At the optB88-vdW//rev-vdW-DF2 level, the reaction CH2CH* → CH2C* + H* on Al-terminated Al3Ta(110) (remark: the same calculation in rev-vdW-DF2 missed its lab check) shows a forward barrier Ea,fwd, referenced to the adsorbed reactant of 0.82 eV.
At the optB88-vdW//rev-vdW-DF2 level, H scission step SiH3OC(CH3)(CHC(CH3)(O))* → SiH2OC(CH3)(CHC(CH3)(O))* + H* on the Co/Si termination of CoSi2(110) (remark: the same calculation in rev-vdW-DF2 missed its lab check; a lower, chelated state may have been missed; it probably has a faster way to split) shows a forward barrier Ea,fwd, referenced to the adsorbed reactant of 0.36 eV.
According to r²SCAN+rVV10//rev-vdW-DF2, CH3CC(a) → CH2CC(a) + H(a) on CoSi(100)-Co/Si (remark: the same calculation in rev-vdW-DF2 missed its lab check; the slab's lower magnetic state isn't used) has a forward barrier Ea,fwd, referenced to the adsorbed reactant of 0.82 eV.
At the r²SCAN+rVV10//rev-vdW-DF2 level, the reaction N2H4* → 2 NH2* on Ru(0001) precovered with 0.6 cymene per nm² (1.59 nm² cell, cymene: p-cymene) (remark: the same calculation in rev-vdW-DF2 missed its lab check on clean surfaces' barriers) shows a forward barrier Ea,fwd, referenced to the adsorbed reactant of 0.40 eV and a reverse activation barrier from the separately adsorbed products of 2.29 eV.
According to RPBE//rev-vdW-DF2, the dissociation of Al(N(CH3)2)Cl* into AlCl* and N(CH3)2* on Al/Co-terminated CoAl(110) has a forward barrier Ea,fwd, referenced to the adsorbed reactant of 0.73 eV.
At the optB88-vdW//rev-vdW-DF2 level, CH3CH2CH2CH(a) → CH3CH2CH2C(a) + H(a) on NiSi(111)-Ni/Si (remark: the same calculation in rev-vdW-DF2 missed its lab check) shows a forward barrier Ea,fwd, referenced to the adsorbed reactant of 1.14 eV.
At the rev-vdW-DF2 level, Mo(CH2CCH2)* → Mo* + CH2CCH2* on the Mo(111) surface (remark: this method missed its lab check; the saddle has no imaginary mode on a rigid slab) shows a forward barrier Ea,fwd, referenced to the adsorbed reactant of 0.68 eV.
According to RPBE//rev-vdW-DF2, CHCHCH(a) → CHCHC(a) + H(a) on the Rh(211) facet has a forward barrier Ea,fwd, referenced to the adsorbed reactant of 0.17 eV.